Task: estimate the transition-state theory on HSE06-D3(BJ)//r2SCAN+rVV10 result for the reaction [C2H5O]* + Hf(MeCp)2Me(OMe) → Me* + [C2H5O]Hf(MeCp)2(OMe) (Hf(MeCp)2Me(OMe) = methoxo(methyl)bis(methylcyclopentadienyl)hafnium) at a full inhibitor layer of ethanol (bound by EtOH + OH* → C2H5O* + H2O; 5.9 per nm²), less one molecule per cell, on amorphous HfO2 with 6.7 OH per nm² (1.19 nm² cell, gas at 10 Pa) (remark: not checked against measurements; from a constrained structure, not a true saddle; one patch of a glass that a learned potential made; with estimated vibrations).
Answer: log10 of the site-normalized net reaction rate in s⁻¹ at 150 °C, with competing channels neglected -26.9, log10 of the site-normalized net reaction rate in s⁻¹ at 250 °C, with competing channels neglected -22.5 and log10 of the site-normalized net reaction rate in s⁻¹ at 350 °C, with competing channels neglected -19.6